Ruddlesden–Popper Sr3Ti2O7 in I4/mmm, -0.8% uniaxial strain along [110] | PBE (remark: doubtful) | hole mass (harmonic mean over directions) 1.419 m_e
KCuHgI4 in P222 | PBE (remark: doubtful) | hole mass (harmonic mean over directions) 1.734 m_e